{"compound": "pair of neutral He and F atoms in vacuum", "system": "lowest electronic state found, positive when F carries the partial positive charge", "method": "scalar-relativistic r²SCAN", "dipole at 2 Å internuclear separation [D]": -0.11, "dipole at 2.2 Å internuclear separation [D]": -0.06}